First-principles data

r2SCAN predicts that Rb2La2Ta2O9 (P4/mmm, #123) has a theoretical electronic band gap of 3.34 eV. r2SCAN+rVV10 gives Cs2HgSnSe4 (P-1, #2) a theoretical electronic band gap of 1.98 eV.